First-principles data

crystal & symmetry & theory & result \\
\hline
PdHgBr$_6$ & C2/m & r²SCAN+rVV10 & hole density-of-states effective mass 5.3 m_0; effective density of states at the valence band edge at room temperature 3.1e+20 cm^-3; ΔE(VB1–VB2) 0.00 eV \\
Zn$_{13}$Ru & C2/m & r2SCAN meta-GGA & mean interband ε″ (800–2500 nm) 40 \\